r²SCAN gives melt-quenched amorphous 59.1SiO2–13.6La2O3–19.3TiO2–8CaO (mol%) (remark: a learned potential made the glass) a static dielectric constant of 10.6.

r2SCAN with HSE06's shift gives melt-quenched amorphous 24.2La2O3–39.8ZrO2–22.4TiO2–13.7HfO2 (mol%) (remark: a learned potential made the glass) a calculated Tauc gap of 4.70 eV and a refractive index at 633 nm of 2.136.

r2SCAN+rVV10 gives melt-quenched amorphous 31B2O3–23.8La2O3–41.3SiO2–4P2O5 (mol%) (remark: a learned potential made the glass) a density of 3.815 g/cm³, a Young's modulus of 65.6 GPa, a mean coordination of the cations of 4.70, a mean bond length of 1.994 Å and a formation energy of -3.07 eV/atom.

r2SCAN with HSE06's shift gives melt-quenched amorphous As25Sb25Se25Te25 (remark: a learned potential made the glass; this method failed a lab check: Tauc gap, between like materials) a calculated Tauc gap of 0.879 eV.

r²SCAN gives melt-quenched amorphous Hf0.75Lu0.25O0.75N0.75 (remark: a learned potential made the glass) a static dielectric constant of 23.4.

r²SCAN gives melt-quenched amorphous 32.4Ta2O5–52.9SiO2–14.7La2O3 (mol%) (remark: a learned potential made the glass) a formation energy of -3.097 eV/atom.

r2SCAN with HSE06's shift gives melt-quenched amorphous C40Si40N20 (mass density 2.852 g cm⁻³) (remark: a learned potential made the glass; this method failed a lab check: refractive index) a refractive index at 633 nm of 2.724.

r2SCAN with HSE06's shift predicts that amorphous Ge10Se60Te30 (remark: a learned potential made the glass) has a refractive index at 1550 nm of 3.267.

r2SCAN+rVV10 gives melt-quenched amorphous 41.7TiO2–39.3SiO2–19Nb2O5 (mol%) (remark: a learned potential made the glass) a density of 3.341 g/cm³, a Young's modulus of 68.6 GPa, a mean coordination of the cations of 4.84, a mean bond length of 1.824 Å and a formation energy of -3.01 eV/atom.

r²SCAN predicts that amorphous B35H30N30Si5 at 1.649 g/cm³ (remark: a learned potential made the glass) has a static dielectric constant of 4.68.

r²SCAN gives melt-quenched amorphous 71.8SiO2–19.2Y2O3–9Al2O3 (mol%) (remark: a learned potential made the glass) a static dielectric constant of 8.19.

a learned potential gives melt-quenched amorphous As44Ge15S41 a density of 3.450 g/cm³, a number density of 36.44 atoms/nm³ and a mean coordination of 2.743.

r²SCAN gives amorphous Si61Li25B14 oxide (remark: a learned potential made the glass) a static dielectric constant of 4.86.

r²SCAN gives melt-quenched amorphous Si33Te67 (remark: a learned potential made the glass) a static dielectric constant of 10.6.

a learned potential gives amorphous Al47Sc29Ta24 oxide a density of 4.772 g/cm³, a number density of 81.21 atoms/nm³ and a mean coordination of the cations of 5.263.

r2SCAN+rVV10 predicts that melt-quenched amorphous 58.8TiO2–17.6La2O3–23.5HfO2 (mol%) (remark: a learned potential made the glass) has a density of 5.940 g/cm³, a Young's modulus of 111 GPa, a mean coordination of the cations of 6.44, a mean bond length of 2.185 Å and a formation energy of -3.59 eV/atom.

r²SCAN predicts that amorphous Zr50Ti39Bi11 oxide (remark: a learned potential made the glass) has a static dielectric constant of 26.0.

r2SCAN with HSE06's shift gives melt-quenched amorphous 51ZrO2–32SiO2–17HfO2 (mol%) (remark: a learned potential made the glass) a calculated Tauc gap of 5.50 eV and a refractive index at 633 nm of 1.933.

r2SCAN+rVV10 predicts that amorphous Sb30As5Se65 (remark: a learned potential made the glass) has a density of 5.031 g/cm³, a Young's modulus of 19.0 GPa, a mean bond length of 2.592 Å and a formation energy of -0.128 eV/atom.

r²SCAN predicts that melt-quenched amorphous Si29Ag8S63 (remark: a learned potential made the glass) has a static dielectric constant of 7.05.

HSE predicts that melt-quenched amorphous As22Ga15Ge9S54 (remark: a learned potential made the glass) has a calculated gap without tail states of 2.56 eV.

r2SCAN+rVV10 gives amorphous Zn68W20In12 oxide (remark: a learned potential made the glass) a density of 6.135 g/cm³, a Young's modulus of 73.6 GPa, a mean coordination of the cations of 4.60, a mean bond length of 1.982 Å and a formation energy of -1.80 eV/atom.

r2SCAN+rVV10 gives melt-quenched amorphous Hf0.5Si0.5O0.8N0.8 (remark: a learned potential made the glass) a density of 6.676 g/cm³, a Young's modulus of 154 GPa, a mean coordination of the cations of 4.96, a mean bond length of 1.963 Å and a formation energy of -2.31 eV/atom.

r2SCAN with HSE06's shift gives melt-quenched amorphous 22.3Ta2O5–21.6Nb2O5–40.3TiO2–15.8HfO2 (mol%) (remark: a learned potential made the glass) a calculated Tauc gap of 4.22 eV and a refractive index at 633 nm of 2.171.

a learned potential gives melt-quenched amorphous 27.6Al2O3–42.5SiO2–15.7La2O3–14.2Ta2O5 (mol%) a density of 4.487 g/cm³, a number density of 71.48 atoms/nm³ and a mean coordination of the cations of 5.071.

r2SCAN with HSE06's shift gives melt-quenched amorphous 44.6Ta2O5–26.8Bi2O3–21.4TiO2–7.1Nb2O5 (mol%) (remark: a learned potential made the glass) a calculated Tauc gap of 4.13 eV and a refractive index at 633 nm of 2.241.

r2SCAN+rVV10 gives amorphous Si77C17H6 at 2.420 g/cm³ (remark: a learned potential made the glass) a Young's modulus of 141 GPa, a mean bond length of 2.203 Å, a formation energy of 0.234 eV/atom and a pressure of -1.2 GPa.

r²SCAN predicts that melt-quenched amorphous Si0.54Mg0.46O0.802N0.492 (remark: a learned potential made the glass) has a static dielectric constant of 8.92.

r2SCAN with HSE06's shift gives melt-quenched amorphous Si19Te50S31 (remark: a learned potential made the glass; this method failed a lab check: Tauc gap, between like materials) a calculated Tauc gap of 0.920 eV.

HSE predicts that amorphous Al74Sc26 oxide (remark: a learned potential made the glass) has a calculated gap with tail states of 5.35 eV.

r2SCAN+rVV10 predicts that amorphous Ge50As13Sn6S31 (remark: a learned potential made the glass) has a density of 4.450 g/cm³, a Young's modulus of 47.5 GPa, a mean coordination of 3.28, a mean bond length of 2.457 Å and a formation energy of -0.0665 eV/atom.

r²SCAN gives melt-quenched amorphous 51.6HfO2–18.7Ta2O5–10.3Nb2O5–19.4ZrO2 (mol%) (remark: a learned potential made the glass) a static dielectric constant of 19.7.